SnSiO4 (P-3m1) / SevenNet-l3i5 (machine-learned potential) / ΔH$_f$ -1.8 eV/atom